With PBE+U, we obtain for ScLaBiFeO6 (R3, no. 146) (remark: not the ground state; doubtful: it includes the strain energy of another functional's geometry) a ScBi2FeO6–ScLa2FeO6 mixing energy (R3 endmembers as reference) of 8.669 meV atom⁻¹.